Relaxed structures from a DFT study of the P vacancy at the In core of the 90° Shockley partial in InP (F-43m)

They can include metastable forms and reference structures, such as a clean host or a free molecule. Learned potentials proposed many of the starting structures, and made any amorphous part.

The defect in the dipole's cell (In288P287, charge +2, net moment 1 μB), relaxed in r2SCAN:
575
Lattice="20.4103 -20.5032 0.021 22.9027 20.5032 -0.0398 0 0 16.707" pbc="T T T"
P 11.416 -10.673 0.021
P 18.676 -10.675 0.007
P 25.877 -10.665 0.003
In 13.833 -9.787 0.016
In 21.093 -9.826 0.005
P 21.135 -7.263 0.007
P 28.302 -7.267 0.005
P 13.876 -7.197 0.005
In 8.935 -6.396 0.007
In 16.325 -6.378 0.023
In 23.546 -6.402 0.004
In 30.7 -6.425 0.026
P 30.78 -3.86 0.013
P 37.696 -3.921 0.001
P 16.447 -3.813 0.04
P 23.686 -3.84 0.001
In 18.907 -2.972 0.021
In 26.095 -2.964 -0.006
In 21.703 0.443 0.016
P 36.886 2.937 -0.007
P 22.054 2.986 0.003
P 15.028 3.152 -0.006
In 17.408 3.937 0.006
In 24.478 3.861 -0.004
P 24.591 6.416 -0.001
P 31.882 6.355 0.039
P 17.449 6.469 0.009
In 34.307 7.242 -0.007
In 19.843 7.299 0.001
In 27.013 7.257 0.003
P 12.649 9.807 -0.011
P 19.842 9.845 0.007
P 27.046 9.819 -0.005
In 15.044 10.642 0.037
In 22.238 10.699 -0.007
In 29.464 10.667 0.007
P 29.43 13.233 -0.019
P 22.18 13.255 -0.015
In 17.393 14.035 -0.001
In 24.582 14.104 -0.024
In 19.642 17.5 -0.032
P 3.559 -0.439 0.055
P 19.268 -0.429 0.07
In 31.865 3.774 0.114
P 15.006 13.187 0.092
In 14.727 0.631 0.155
In 33.184 -3.082 0.291
In 12.072 0.869 0.775
P 33.936 -0.611 0.902
P 36.011 -0.624 1.741
P 12.693 -3.615 1.996
P 30.041 -0.498 2.008
In 25.372 0.443 1.996
In 40.867 0.451 2.039
P 11.434 3.011 2.008
In 9.063 7.285 2.033
In 23.228 17.515 2.048
P 22.87 20.064 2.048
P 17.636 -17.504 2.089
In 20.047 -16.648 2.094
P 19.919 -14.093 2.093
P 27.098 -14.093 2.077
In 15.03 -13.269 2.098
In 22.325 -13.243 2.092
P 15.035 -10.684 2.097
P 22.288 -10.686 2.091
P 29.451 -10.681 2.08
In 31.857 -9.886 2.09
In 10.212 -9.786 2.114
In 17.465 -9.828 2.098
In 24.687 -9.825 2.091
P 31.843 -7.352 2.096
P 17.516 -7.257 2.107
P 24.719 -7.27 2.09
P 10.22 -7.19 2.098
In 19.946 -6.408 2.098
In 27.119 -6.424 2.089
In 12.647 -6.276 2.061
P 27.222 -3.866 2.08
P 5.2 -3.833 2.094
P 20.091 -3.847 2.104
In 36.515 -3.137 2.105
In 22.52 -2.973 2.087
In 29.618 -3.039 2.097
In 7.603 -2.93 2.079
In 15.261 -2.872 2.11
P 22.925 -0.431 2.068
In 4.811 0.426 2.127
P 4.417 2.969 2.068
P 18.481 2.987 2.104
P 25.698 2.989 2.07
In 35.547 3.716 2.08
In 28.157 3.819 2.076
In 6.789 3.861 2.05
In 20.886 3.852 2.096
In 13.794 3.959 2.069
P 35.509 6.315 2.069
P 20.996 6.409 2.093
P 28.237 6.386 2.085
P 13.841 6.487 2.08
In 30.673 7.227 2.132
In 16.247 7.279 2.099
In 23.398 7.276 2.089
P 16.245 9.821 2.12
P 23.429 9.836 2.085
P 30.701 9.811 2.096
In 18.637 10.673 2.098
In 25.838 10.688 2.081
P 18.586 13.223 2.097
P 25.799 13.251 2.069
In 20.972 14.092 2.078
In 28.21 14.109 2.065
P 20.842 16.648 2.058
In 34.224 -6.53 2.227
P 7.285 -0.39 2.224
In 18.11 0.445 2.182
P 15.654 -0.355 2.308
P 33.033 2.883 2.252
P 34.165 -3.993 2.414
In 32.347 0.414 2.649
In 28.82 0.426 4.042
In 37.093 0.429 3.991
P 26.431 -0.442 4.135
P 39.577 -0.432 4.054
P 7.946 2.996 4.136
P 14.915 3.012 4.143
P 36.856 2.972 4.149
In 39.297 3.84 4.129
In 10.275 3.95 4.133
P 10.275 6.48 4.113
P 24.444 16.651 4.141
In 19.642 17.531 4.135
P 21.25 -17.519 4.178
In 23.65 -16.664 4.179
P 16.279 -14.102 4.18
P 23.517 -14.111 4.178
In 25.91 -13.257 4.172
In 18.701 -13.248 4.179
P 11.417 -10.687 4.196
P 18.677 -10.686 4.181
P 25.859 -10.706 4.176
In 28.252 -9.872 4.173
In 13.828 -9.776 4.173
In 21.093 -9.834 4.179
P 21.138 -7.274 4.181
P 28.248 -7.332 4.179
P 13.856 -7.177 4.157
In 30.658 -6.589 4.191
In 8.974 -6.355 4.193
In 16.313 -6.371 4.188
In 23.545 -6.407 4.177
P 30.637 -4.067 4.17
P 23.68 -3.851 4.174
P 37.706 -3.896 4.206
P 16.429 -3.803 4.196
P 8.919 -3.74 4.19
In 11.424 -3.245 4.165
In 3.942 -2.992 4.182
In 18.902 -2.974 4.189
In 26.087 -2.989 4.167
P 3.595 -0.446 4.182
P 19.316 -0.437 4.231
In 1.174 0.436 4.154
In 21.76 0.438 4.175
P 29.351 2.944 4.187
P 22.069 2.985 4.176
In 17.306 3.859 4.181
In 24.493 3.851 4.161
P 31.876 6.347 4.245
P 17.406 6.41 4.188
P 24.603 6.412 4.17
In 34.308 7.225 4.164
In 12.663 7.317 4.165
In 19.805 7.263 4.178
In 27.024 7.265 4.169
P 12.642 9.847 4.176
P 19.827 9.816 4.181
P 27.061 9.833 4.167
In 15.053 10.63 4.215
In 22.223 10.683 4.174
In 29.481 10.692 4.177
P 22.175 13.24 4.166
P 29.46 13.272 4.158
In 17.395 14.053 4.192
In 24.576 14.095 4.158
In 8.653 0.496 4.274
In 14.225 0.519 4.341
In 31.848 3.766 4.335
P 15.027 13.166 4.269
In 32.922 -3.121 4.493
P 32.245 -0.632 5.13
In 11.408 0.454 5.324
P 30.166 -0.632 5.952
P 36.124 -0.498 6.135
In 40.834 0.438 6.143
P 11.451 2.963 6.142
In 29.579 -3.126 6.244
P 7.209 -0.411 6.23
In 25.338 0.457 6.249
P 4.428 2.976 6.243
In 28.122 3.849 6.249
In 6.805 3.859 6.228
In 13.783 3.936 6.196
In 9.079 7.277 6.218
P 25.8 13.243 6.246
P 20.84 16.659 6.226
In 23.228 17.526 6.226
P 22.872 20.076 6.185
P 17.614 -17.513 6.26
In 20.034 -16.661 6.262
P 19.908 -14.103 6.269
P 27.108 -14.092 6.259
In 22.317 -13.253 6.265
In 15.072 -13.225 6.268
P 15.051 -10.653 6.257
P 22.28 -10.695 6.269
P 29.456 -10.684 6.263
In 31.854 -9.866 6.293
In 10.212 -9.795 6.288
In 17.479 -9.817 6.267
In 24.679 -9.834 6.261
P 17.526 -7.253 6.263
P 24.706 -7.281 6.268
P 31.843 -7.329 6.304
P 10.222 -7.201 6.282
In 27.108 -6.453 6.27
In 19.954 -6.408 6.268
In 12.661 -6.335 6.271
P 20.098 -3.851 6.268
P 27.186 -3.899 6.267
P 5.2 -3.846 6.268
P 12.729 -3.711 6.289
In 22.525 -2.979 6.265
In 36.506 -3.045 6.278
In 7.598 -2.935 6.305
In 15.258 -2.899 6.292
P 22.922 -0.437 6.263
In 4.779 0.431 6.257
In 18.088 0.442 6.291
P 18.466 2.982 6.266
P 25.679 2.999 6.259
In 20.881 3.847 6.26
In 35.641 3.841 6.279
P 20.992 6.404 6.264
P 28.226 6.409 6.266
P 35.558 6.402 6.255
P 13.833 6.468 6.25
In 16.237 7.271 6.276
In 23.399 7.268 6.257
In 30.659 7.252 6.311
P 16.243 9.814 6.303
P 23.429 9.828 6.26
P 30.694 9.828 6.273
In 18.638 10.661 6.27
In 25.84 10.68 6.257
P 18.595 13.21 6.27
In 20.974 14.101 6.251
In 28.211 14.099 6.252
In 34.235 -6.521 6.372
P 15.601 -0.355 6.352
P 33.22 2.94 6.433
P 34.188 -3.979 6.489
In 33.843 0.464 6.822
P 10.856 -0.379 7.896
In 29.118 0.433 8.194
In 37.365 0.405 8.167
In 10.318 3.878 8.24
P 21.246 -17.519 8.347
In 23.644 -16.66 8.346
P 23.524 -14.102 8.349
In 25.908 -13.213 8.329
P 25.879 -10.663 8.347
In 28.28 -9.823 8.349
P 13.889 -7.232 8.336
P 16.462 -3.834 8.349
In 26.097 -2.963 8.348
In 11.285 -2.884 8.301
P 19.321 -0.446 8.339
P 26.627 -0.434 8.262
P 39.755 -0.448 8.273
In 1.165 0.433 8.324
In 8.389 0.437 8.313
In 21.741 0.442 8.334
P 36.884 2.937 8.346
P 7.964 2.98 8.317
P 22.061 2.988 8.349
P 29.386 2.973 8.315
P 14.943 3.147 8.331
In 24.483 3.865 8.345
In 39.299 3.854 8.321
P 10.275 6.424 8.292
In 34.306 7.238 8.349
In 12.656 7.281 8.34
P 12.648 9.813 8.349
In 22.234 10.696 8.348
P 29.447 13.25 8.342
P 22.183 13.254 8.341
In 24.587 14.107 8.335
P 24.461 16.665 8.315
In 19.641 17.499 8.321
P 16.282 -14.089 8.361
In 18.704 -13.238 8.359
P 11.415 -10.679 8.381
P 18.674 -10.676 8.36
In 13.839 -9.812 8.354
In 21.091 -9.826 8.357
P 21.134 -7.265 8.362
P 28.302 -7.269 8.36
In 8.957 -6.372 8.375
In 16.332 -6.396 8.354
In 23.546 -6.403 8.358
In 30.699 -6.426 8.381
P 30.778 -3.861 8.368
P 37.695 -3.921 8.355
P 8.878 -3.805 8.375
P 23.688 -3.841 8.355
In 3.965 -2.978 8.363
In 18.919 -2.984 8.357
P 3.615 -0.431 8.354
In 17.359 3.903 8.354
P 17.429 6.444 8.364
P 24.595 6.42 8.351
P 31.881 6.353 8.395
In 19.827 7.284 8.355
In 27.017 7.264 8.356
P 19.837 9.834 8.361
P 27.052 9.828 8.35
In 15.045 10.643 8.392
In 29.471 10.68 8.363
P 15.006 13.188 8.447
In 17.393 14.036 8.353
In 14.677 0.634 8.509
In 31.865 3.773 8.469
In 33.182 -3.082 8.645
P 33.932 -0.611 9.257
In 11.991 0.613 9.94
P 36.007 -0.623 10.095
P 12.743 -3.746 10.3
In 25.377 0.444 10.347
P 17.638 -17.501 10.438
In 20.05 -16.645 10.437
P 19.919 -14.09 10.444
P 27.092 -14.057 10.411
In 22.326 -13.241 10.437
P 22.286 -10.684 10.444
P 29.455 -10.69 10.43
In 31.856 -9.884 10.449
In 24.687 -9.826 10.439
P 24.717 -7.269 10.445
In 27.117 -6.424 10.443
In 12.661 -6.328 10.396
P 27.218 -3.865 10.437
In 15.254 -2.955 10.423
In 22.518 -2.972 10.439
P 30.036 -0.497 10.366
P 22.93 -0.43 10.41
In 4.838 0.435 10.431
In 40.871 0.454 10.378
P 4.415 2.975 10.412
P 18.489 2.993 10.442
P 25.702 2.99 10.42
P 11.426 3.058 10.376
In 35.547 3.714 10.434
In 28.159 3.821 10.429
In 6.768 3.907 10.371
In 20.895 3.861 10.439
In 13.789 3.97 10.434
P 35.51 6.313 10.424
P 21 6.415 10.444
P 28.238 6.388 10.437
P 13.84 6.493 10.445
In 9.076 7.271 10.374
In 23.404 7.283 10.441
P 23.435 9.842 10.438
In 25.846 10.698 10.437
P 25.814 13.262 10.425
In 20.972 14.093 10.431
In 28.228 14.126 10.432
P 20.842 16.649 10.41
In 23.227 17.517 10.399
P 22.875 20.066 10.365
In 15.031 -13.27 10.452
P 15.035 -10.686 10.45
In 10.209 -9.782 10.472
In 17.463 -9.827 10.451
P 31.842 -7.351 10.452
P 17.511 -7.255 10.456
P 10.225 -7.191 10.46
In 19.942 -6.408 10.451
P 5.233 -3.814 10.458
P 20.088 -3.845 10.454
In 36.513 -3.135 10.457
In 29.615 -3.039 10.452
In 7.651 -2.916 10.488
P 7.32 -0.367 10.494
P 15.843 -0.445 10.494
In 18.251 0.445 10.451
In 30.673 7.23 10.487
In 16.249 7.279 10.455
P 16.245 9.819 10.474
P 30.701 9.813 10.451
In 18.638 10.672 10.451
P 18.586 13.223 10.45
In 34.223 -6.53 10.581
P 33.033 2.881 10.607
P 34.164 -3.993 10.768
In 32.343 0.414 11.005
P 12.371 -0.472 12.235
In 37.099 0.431 12.343
P 39.586 -0.429 12.4
In 28.812 0.426 12.4
P 21.239 -17.518 12.525
In 23.635 -16.658 12.522
P 16.28 -14.096 12.537
P 23.513 -14.106 12.526
In 18.702 -13.243 12.533
In 25.904 -13.247 12.518
P 11.419 -10.689 12.549
P 18.674 -10.679 12.538
P 25.856 -10.699 12.527
In 28.253 -9.874 12.52
In 13.831 -9.78 12.532
In 21.091 -9.83 12.534
P 21.131 -7.268 12.539
P 28.248 -7.333 12.53
P 13.858 -7.191 12.516
In 30.657 -6.587 12.546
In 16.308 -6.374 12.542
In 23.541 -6.407 12.533
In 9.019 -6.258 12.549
P 30.636 -4.065 12.524
P 16.424 -3.804 12.549
P 23.672 -3.847 12.532
P 9.056 -3.646 12.549
In 3.938 -2.988 12.53
In 18.897 -2.972 12.539
In 26.081 -2.988 12.522
In 11.621 -2.935 12.458
P 3.569 -0.442 12.472
P 26.419 -0.439 12.496
In 1.155 0.436 12.477
In 21.781 0.44 12.524
P 29.349 2.944 12.542
P 14.931 3.001 12.494
P 22.078 2.99 12.52
P 36.86 2.974 12.502
P 7.876 3.122 12.491
In 39.3 3.844 12.482
In 17.328 3.856 12.532
In 24.5 3.857 12.511
In 10.265 3.95 12.5
P 17.411 6.406 12.541
P 24.611 6.419 12.521
P 10.265 6.483 12.476
In 34.308 7.225 12.518
In 12.656 7.309 12.533
In 19.809 7.262 12.533
In 27.032 7.276 12.522
P 12.642 9.842 12.533
P 19.828 9.815 12.535
P 27.075 9.846 12.52
In 22.225 10.683 12.527
In 29.496 10.721 12.53
P 22.175 13.24 12.518
P 29.503 13.305 12.513
In 17.395 14.053 12.544
In 24.576 14.096 12.51
P 24.441 16.652 12.491
In 19.641 17.533 12.485
P 37.706 -3.895 12.558
P 19.341 -0.436 12.57
In 14.728 0.452 12.592
P 31.876 6.346 12.598
In 15.052 10.629 12.57
P 15.027 13.165 12.622
In 8.307 0.605 12.666
In 31.847 3.766 12.689
In 32.922 -3.119 12.847
P 32.244 -0.631 13.486
In 10.79 0.589 13.894
P 30.164 -0.631 14.307
P 36.13 -0.496 14.488
In 40.838 0.438 14.494
P 22.877 20.08 14.531
P 17.613 -17.513 14.613
In 20.032 -16.66 14.616
P 19.91 -14.102 14.622
P 27.083 -14.06 14.625
In 22.319 -13.253 14.62
In 15.073 -13.216 14.628
P 22.28 -10.694 14.623
P 29.452 -10.675 14.615
P 15.047 -10.642 14.626
In 31.853 -9.865 14.646
In 10.211 -9.785 14.634
In 17.477 -9.805 14.627
In 24.68 -9.838 14.619
P 24.705 -7.283 14.622
P 10.226 -7.194 14.631
P 17.515 -7.238 14.631
In 27.107 -6.454 14.622
In 19.946 -6.398 14.628
In 12.661 -6.318 14.623
P 5.195 -3.852 14.61
P 27.184 -3.9 14.619
P 20.082 -3.837 14.631
P 12.741 -3.728 14.642
In 29.577 -3.126 14.597
In 22.514 -2.973 14.623
In 36.508 -3.044 14.631
In 7.597 -2.929 14.6
P 6.974 -0.438 14.601
P 22.894 -0.429 14.641
In 4.606 0.426 14.617
In 25.32 0.457 14.613
P 4.379 2.982 14.602
P 11.444 3.006 14.554
P 18.492 2.988 14.619
P 25.674 3 14.614
In 28.118 3.849 14.602
In 35.644 3.842 14.632
In 6.74 3.901 14.604
In 13.822 3.884 14.592
In 20.9 3.851 14.61
P 13.838 6.43 14.6
P 21.001 6.408 14.617
P 28.226 6.409 14.619
P 35.56 6.404 14.608
In 9.063 7.287 14.57
In 16.235 7.264 14.63
In 23.406 7.27 14.609
P 23.431 9.829 14.612
P 30.696 9.83 14.624
In 18.636 10.659 14.623
In 25.842 10.679 14.607
P 18.593 13.208 14.622
P 25.798 13.24 14.596
In 20.972 14.101 14.602
In 28.208 14.097 14.591
P 20.835 16.659 14.577
In 23.222 17.527 14.574
P 31.843 -7.328 14.657
In 34.236 -6.52 14.725
In 15.249 -2.935 14.664
In 18.166 0.444 14.662
In 30.658 7.255 14.662
P 16.241 9.808 14.656
P 34.19 -3.978 14.841
P 15.719 -0.404 14.753
P 33.222 2.941 14.786
In 33.847 0.465 15.174
P 10.452 -0.513 16.225
In 29.114 0.434 16.548
In 37.371 0.404 16.522
In 11.242 -2.933 16.606
P 26.622 -0.434 16.617
P 39.764 -0.447 16.63
In 10.278 3.93 16.631
P 21.231 -17.521 16.709
In 23.626 -16.659 16.716
P 16.285 -14.088 16.716
P 23.518 -14.102 16.712
In 18.706 -13.238 16.714
In 25.903 -13.215 16.712
In 28.276 -9.82 16.703
P 8.837 -3.837 16.7
In 3.95 -2.982 16.701
In 1.125 0.429 16.703
In 8.117 0.423 16.686
P 7.934 2.988 16.66
P 29.384 2.974 16.668
In 39.301 3.854 16.677
P 10.26 6.46 16.653
In 12.661 7.272 16.684
P 24.448 16.661 16.663
